Calculated properties

r²SCAN+rVV10 run on Si₃N₄(0001) (β phase, NH₂: 6.0 nm⁻², NH: 6.0 nm⁻²), surface N atom (bonded to 2 H and 2 Si; donating 2 H bonds to N; 1.4 Å below the adsorbate-free surface's top heavy atom) beside the adsorbed product of the step N-WF5* + NH3 → N-WF4(NH2)* + HF (earlier: WF6 binds at N-H and loses F as HF), coverage 0.67 per nm² (remark: the product may have lower forms) finished: N–H bond length = 1.04 Å, length of the shortest nitrogen–silicon bond = 1.81 Å, maximum N–Si bond length = 1.83 Å, minimum d(H···A) for hydrogen bonds donated to N = 1.85 Å